Simulation summary

Task: estimate the HISS result for C substituting for O, with H added, near the a-Al2O3/a-InGaZnO4 interface (3.5 Å into the amorphous InGaZnO4 from interface 2) (remark: one site in one model; a metastable level in HSE06; includes a wider rearrangement of the stack; an unsure charge correction; the same calculation in HSE06 missed its lab check).
Answer: transition level above valence band of amorphous InGaZnO4 (+4/+3) 1.72 eV

Q: What does DFT-r2SCAN give for vacant O site near the boundary between non-crystalline SiO2 and non-crystalline InGaZnO4 (model 2) (1.7 Å into the amorphous SiO2 from interface 1) (remark: one site in one model; one charge is only metastable; includes a wider rearrangement of the stack; the same calculation in HSE06 missed its lab check)?
A: The transition level above valence band of amorphous InGaZnO4 (0/-1) is 2.99 eV.